crystal; symmetry; system; method; remark; result; measured
ceria (CeO2); Fm-3m; K substituting for Ce, 1 in 8; HSE06 hybrid DFT; -; "computed largest gap near EF 2.725 eV; computed HOMO-LUMO energy gap ΔEHL 0.000 eV; net spin magnetization integrated over the cell 3 μ_B; maximum local spin moment 0.242 μ_B"; undoped CeO2 (Fm-3m): band gap 3.2 eV (bulk)
InGa2AlO6; C2/c; -; HSE06 hybrid DFT; -; computed Eg (direct) 3.921 eV; -
La₂YSb₂; P4/mbm; (100) face, 12.5 Å thin film; HSE06 hybrid DFT; -; work function 3.2 eV; -
ordered KSn₂Se₀.₅S₃.₅; P1; -; r2SCAN meta-GGA; -; average electron effective mass 0.78 m_0; -
Pd₃In₇; Im3̄m; substitutional As on the Pd site (AsPd), 1-in-12 replacement; optPBE-vdW; doubtful: it includes the strain energy of another functional's geometry; substitution energy 1.8 eV; -
Ni₂Cu₁₃; P1̄; (010) face, 10.7 Å thin film; HSE06 hybrid DFT; -; work function 4.4 eV; -
Sr2Pd2Ga; Fdd2; (100) surface, 5.1 Å film; DFT (PBEsol); -; DOS near EF (about ±0.2 eV) 0.594 states/eV per atom; -
La₄SbSe₂S; Imma; -; r2SCAN meta-GGA; -; "unit-cell parameter a 8.714 Å; unit-cell edge length b 8.762 Å; c 12.36 Å; mass density 6.105 g/cc; average distance from each atom to its closest neighbor 3.058 Å; minimum distance between any two atoms 3.025 Å"; -
Y₂FeC₂; C2/m; (010) face, 10.0 Å thin film; r2SCAN+rVV10; -; "DOS near EF (about ±0.2 eV) 0.417 states/eV per atom; spin polarisation of the electronic states near the Fermi level 9.59 %; maximum local spin moment 1.975 μ_B"; -
B2 CoGa; Pm-3m; Pd substituting for Co, 1 in 16; vdW-DF-cx; -; "DOS near EF (about ±0.4 eV) 0.609 states/eV per atom; spin polarisation of the electronic states near the Fermi level 10.15 %; net spin magnetization integrated over the cell 2.727 μ_B; maximum local spin moment 0.262 μ_B"; -
Ba₂ThCu₂Se₅; C2/m; neutral Th self-interstitial (Thᵢ), supercell of 30 atoms; HSE06 hybrid DFT; -; "computed largest gap near EF 1.033 eV; computed HOMO-LUMO energy gap ΔEHL 0.546 eV"; -
monoclinic ZrO2; P21/c; W substituting for Zr, 1 in 8; AM05; doubtful: differences from other cells or methods may come from unequal k-meshes, smearings or other settings; maximum local spin moment 1.511 μ_B; -